DFT results

According to r²SCANh, La2Zn2AsSbO2 in P4mm (+1.6% biaxial strain in the (001) plane) has a calculated VBM–CBM gap of 0.94 eV.

At the r²SCAN level, Ag2AuIn in R3m (on the lattice of Ag2ZnIn) shows a mean distance to the closest neighbouring atom of 2.685 Å and a mean bond length between the Au site and its 10 nearest neighbours of 2.852 Å.

At the optB88-vdW level, ordered Mg$_{0.25}$Cd$_{0.75}$S$_{0.75}$Se$_{0.25}$ in Cm, no. 8 shows a calculated VBM–CBM gap of 1.20 eV.

At the SCAN level, Al1 Cu1 Ga1 Zr1 in Pmmm, no. 47 shows a DOS within ~0.2 eV of E$_F$ of 0.353 states/eV per atom and a mean magnitude of the group velocity on the Fermi surface of 5.989 10⁵ m/s.

At the HSE06 level, ordered Ta$_{2.5}$Nb$_{1.5}$Al$_{0.5}$Ga$_{0.5}$Ge in P1, no. 1 shows a ΔE$_f$ of -0.39 eV per atom.

According to PBEsol, NiHgF6 in R-3 has a volume of 12.8 Å³/atom.

At the vdW-DF-cx level, Br1 Cl2 In1 in Cm, no. 8 shows a volume of 28.5 Å³/atom.

At the HSE12 level, BaSrCrTaO6 in F-43m (at 4 GPa) (remark: not the ground state) shows a largest local spin magnetic moment μ$_{spin}$ of 2.576 μB.